Computed values

At the HSE06 hybrid DFT level, a V_N-Hf_Al pair in AlN (charge +1, spin 1/2, about Cs symmetry, nucleus: Al with 3 N at 1.86 to 1.89 Å, 2.98 Å from the atom with the most spin) shows a ²⁷Al quadrupolar coupling constant of 14.4 MHz, an asymmetry parameter of the electric-field-gradient (EFG) tensor of 0.31, a ∫(ρ↑ − ρ↓) dV over the atom's Voronoi cell of 0.035 electrons, a PAW-sphere s spin population of the atom of -0.003 electrons, an atomic p spin population ρ_p (PAW sphere) of -0.004 electrons and an integrated d spin density inside the atomic PAW sphere of 0.005 electrons.